Simulation summary

Task: estimate the DFT-HSE06 result for a Si dangling bond (backed by three Si, a model of the Pb1 centre) with added CH3 near the interface of SiO2/Si(001) interface (0.7 Å deep in Si, measured from interface 2) (remark: one site in one model; shallow levels aren't counted; a lower structure may be missing).
Answer: stable defect charge state q from VBM to CBM of Si 0.00 e

Q: What does DFT-r2SCAN give for an O vacancy near the interface of HfO2 on Si(001) (5.3 Å into the amorphous HfO2 from interface 1, the upper (001) face of Si against HfO2, at a site bonded to 3 Hf) (remark: one site in one model; shallow levels aren't counted; the defect moves or rebonds away from this site; a lower structure may be missing)?
A: The stable defect charge state q from VBM to CBM of Si is 2 e.

Task: estimate the DFT-r2SCAN result for a Si dangling bond (backed by two N and one O) with added OH near the interface of Si4O5N2 on Si(001) (within non-crystalline Si4O5N2, 1.9 Å from interface no. 1) (remark: one site in one model; shallow levels aren't counted; a lower structure may be missing).
Answer: stable defect charge state q from VBM to CBM of Si 0.00 e